Calculated properties

Compound, Case, Method, Remark, Solution energy (taking up wurtzite ZnO and giving off monoclinic HfO2) [eV per Zn]
"freestanding (001)-oriented Hf0.5Zr0.5O2 thin film 6 cation layers thick, cut from the ferroelectric orthorhombic Pca2_1 phase", "polar axis c, Hf and Zr in alternate planes, 1×2 cell, with 2 × (OH⁻ added on the positive face and H⁺ added on the negative face), doped with 1 Zn for Hf and 1 O vacancy per 53 Å² cell, dopants in the middle layers", LDA on r2SCAN+rVV10 geometries, not checked against measurements; the doped film is only metastable; includes a rearrangement of a face, 1.308